When CsAgF6 (space group R-3) is calculated with r2SCAN meta-GGA, the density is 4.21 g/cm³, the energy above competing phases is -40 meV/atom and the cohesive energy is 2.63 eV/atom.

In the lab, SiAs2 (Pbam) shows a density of 4.3 g/cm³. We ran r²SCAN+rVV10 on SiAs2 (space group P3m1) and found that its density is 4.42 g/cm³, its energy above competing phases is 111 meV/atom, its cohesive energy is 3.64 eV/atom and its states at Fermi level is 0.14 per eV per atom.

We ran r2SCAN meta-GGA on LuMn5Bi6 (space group R3m) and found that its density is 9.22 g/cm³, its energy above competing phases is 49 meV/atom, its cohesive energy is 2.99 eV/atom and its states at Fermi level is 0.35 per eV per atom.

Experiment gives Re2O7 (P212121) a density of 6.103 g/cm³ (298 K). Experiment gives Re2O7 (rhombic, P212121) a cohesive energy of 5.2299 eV per atom (0 K). We ran r²SCAN+rVV10 on Re2O7 (space group C2/m) and found that its density is 6.77 g/cm³ and its cohesive energy is 5.59 eV/atom.

We ran r2SCAN meta-GGA on KCdBi (space group P63/mmc) and found that its density is 5.38 g/cm³, its energy above competing phases is 28 meV/atom, its cohesive energy is 1.81 eV/atom and its states at Fermi level is 0.022 per eV per atom.

When FePO4 (α, trigonal, P3121) is measured, the density is 3.02 g/cm³. When FePO4 (space group Cc) is calculated with r²SCAN+U, the density is 2.48 g/cm³ and the energy above competing phases is 30 meV/atom.

We ran r2SCAN meta-GGA on MgTiTe2 (space group P-3m1) and found that its density is 5.36 g/cm³, its energy above competing phases is 90 meV/atom and its cohesive energy is 3.58 eV/atom.

We ran r2SCAN meta-GGA on MoOs (space group Pm-3m) and found that its density is 15.83 g/cm³, its cohesive energy is 6.49 eV/atom and its states at Fermi level is 1.334 per eV per atom.

Measurements on BiFeO3 (rhombohedral R3c) find a density of 8.33 g/cm³ (powder, X-ray density, XRD Rietveld). When BiFeO3 (space group Pnma) is calculated with r²SCAN+U, the density is 7.70 g/cm³.

When TiReSi4 (space group P6222) is calculated with r2SCAN meta-GGA, the density is 7.26 g/cm³, the energy above competing phases is 44 meV/atom, the cohesive energy is 5.57 eV/atom and the states at Fermi level is 0.52 per eV per atom.

We ran r²SCAN+U on Mn7O6F2 (space group Cm) and found that its density is 4.87 g/cm³ and its energy above competing phases is 94 meV/atom.

When HgIn2SeS3 (space group Imm2) is calculated with r²SCAN+rVV10, the density is 6.01 g/cm³ and the cohesive energy is 3.19 eV/atom.

We ran r²SCAN+U on K2NaMnBr6 (space group P21/c) and found that its density is 3.44 g/cm³ and its energy above competing phases is 46 meV/atom.

Experimentally, LiHSO4 (P21/c) has a density of 2.123 g/cm³ (given as specific gravity). We ran r²SCAN+rVV10 on LiHSO4 (space group P1) and found that its density is 2.30 g/cm³, its energy above competing phases is 39 meV/atom and its cohesive energy is 4.26 eV/atom.

We ran r2SCAN meta-GGA on LiCaBi (space group Pnma) and found that its density is 5.44 g/cm³, its energy above competing phases is -80 meV/atom and its cohesive energy is 2.95 eV/atom.

We ran r2SCAN meta-GGA on CaYCo10 (space group P6/mmm) and found that its density is 7.13 g/cm³, its energy above competing phases is 57 meV/atom, its cohesive energy is 4.45 eV/atom and its states at Fermi level is 0.89 per eV per atom.